Simulation summary

When MgIn2P2 (space group No. 194) is calculated with MACE-MPA-0 (machine-learned potential), the ΔEf is -0.3 eV per atom. When CaMgP2Te3Se3 (space group No. 1) is calculated with SCAN (remark: doubtful: it includes the strain energy of another functional's geometry), the ΔEf is -0.7 eV per atom. When Nb2VS6 (space group Cm) is calculated with vdW-DF2, the ΔEf is -1.1 eV per atom. We ran N12 on Y3PBi2 (space group No. 164) (remark: doubtful: it includes the strain energy of another functional's geometry) and found that its ΔEf is -1.0 eV per atom. When Ti3Ni2Si4 (space group C2/m) is calculated with LDA (remark: doubtful: it includes the strain energy of another functional's geometry), the ΔEf is -0.8 eV per atom. We ran WC on Zr2Sn (space group Pnma) (remark: doubtful: it includes the strain energy of another functional's geometry) and found that its ΔEf is -0.5 eV per atom. We ran r²SCAN+rVV10 on ZrNi2Si2 (space group No. 129) (remark: doubtful: it includes the strain energy of another functional's geometry) and found that its ΔEf is -0.9 eV per atom. When AgTeI (space group C2/m) is calculated with LAK (remark: doubtful: it includes the strain energy of another functional's geometry), the ΔEf is -0.3 eV per atom. We ran HSE06 on Ta5Mo2 (space group No. 139) (remark: doubtful: it includes the strain energy of another functional's geometry) and found that its ΔEf is -0.1 eV per atom. We ran HSE06 on ordered Cd0.5Hg0.5S0.5Se0.5 (space group No. 156) and found that its ΔEf is -0.5 eV per atom. We ran r²SCAN on ordered W0.1Mo0.9 (space group No. 123) and found that its ΔEf is 0.0 eV per atom. We ran MS1 on Ta2Nb2N5 (space group No. 8) (remark: doubtful: it includes the strain energy of another functional's geometry) and found that its ΔEf is -1.0 eV per atom. When Ag5Cu4 (space group No. 146) is calculated with r²SCAN, the ΔEf is 0.1 eV per atom. When ScNiPt4 (space group No. 65) is calculated with PBEsol, the ΔEf is -0.5 eV per atom. When TiRh2Al3 (space group P4/mmm) is calculated with r²SCAN, the ΔEf is -0.9 eV per atom. When Fe2PtPdNi2 (space group No. 123) is calculated with r²SCAN, the ΔEf is -0.1 eV per atom.